formula, symmetry, system, functional, ΔH_f [eV/atom]
Sn4TeSSe2, P4/mmm, 1 + 1 superlattice, SevenNet-l3i5 (machine-learned potential), -0.37